Calculations on Pb on the Bi site (Pb$_{Bi}$) in rhombohedral bismuth triselenide (space group R-3m) with hybrid DFT (HSE06) yield a Pb–Se nearest-neighbour bond length for charge +1 of 2.88 Å, a Pb dopant offset from the lattice site at q = +1 of 0.14 Å, a Pb–Se nearest-neighbour bond length for charge -1 of 2.96 Å and a Pb dopant offset from the lattice site at q = -1 of 0.07 Å.
With DD-RSH-CAM, we obtain for Pb on the Ge site (Pb$_{Ge}$) in α-germanium monoselenide a Pb–Se nearest-neighbour bond length for charge 0 of 2.83 Å and a Pb dopant offset from the lattice site at q = 0 of 0.30 Å.